{"formula": "B2 Ca5", "sg": "C2/c, No. 15", "case": "spin-unpolarized", "xc": "r2SCAN", "heat of formation [eV atom⁻¹]": 0.3}
{"formula": "alpha-Ga4GeO8", "xc": "r2SCAN", "heat of formation [eV atom⁻¹]": -2.0}
{"formula": "Ag2 Ge1 Mg1 O4", "sg": "I-4, No. 82", "xc": "r2SCAN", "heat of formation [eV atom⁻¹]": -1.5}
{"formula": "GdZrF7", "sg": "P21", "xc": "r2SCAN+rVV10", "heat of formation [eV atom⁻¹]": -4.2}
{"formula": "C54 titanium digermanide", "xc": "r2SCAN", "heat of formation [eV atom⁻¹]": -0.4}
{"formula": "In5 Pt1", "sg": "I4/mcm, No. 140", "case": "spin-unpolarized", "xc": "r2SCAN+rVV10", "heat of formation [eV atom⁻¹]": -0.3}
{"formula": "Bi1 Hf2 Na1 O6", "sg": "Imm2, No. 44", "xc": "HSE06", "heat of formation [eV atom⁻¹]": -2.7}
{"formula": "gadolinium dihydride", "sg": "Fm-3m, No. 225", "xc": "r2SCAN", "heat of formation [eV atom⁻¹]": -0.7, "experiment": "formation enthalpy -196.2 kJ/mol (single crystal, 298 K)"}
{"formula": "CaZnGe", "sg": "P-6m2", "xc": "r2SCAN", "heat of formation [eV atom⁻¹]": -0.6}
{"formula": "B4 Co2 La2 Rh3", "sg": "Fmmm, No. 69", "xc": "r2SCAN", "heat of formation [eV atom⁻¹]": -0.6}
{"formula": "Ca1 Cs1 N3 O6", "sg": "R3, No. 146", "xc": "r2SCAN", "heat of formation [eV atom⁻¹]": -1.1}
{"formula": "Ba1 N2 O2 Si2", "sg": "Pbcn, No. 60", "xc": "r2SCAN+rVV10", "heat of formation [eV atom⁻¹]": -2.4}